Simulation summary

hydroxylated α-cristobalite SiO2(101) (single silanols, 4.9 OH/nm²), band of the symmetric C-H stretch of CH3 bonded to C (one mode per cell) at the reacting site after the step Hf-O-H* + ZnEt2 → Hf-O-ZnEt* + C2H6 (earlier: HfCl4 binds at O-H and loses Cl as HCl, then H2O replaces the grafted group's Cl with OH, releasing HCl (three times)), cell covering 1.6 square nanometres / r²SCAN+rVV10 (remark: not checked against measurements; the product may have lower forms) / infrared intensity (per cell, field normal to the surface) 5.1 km/mol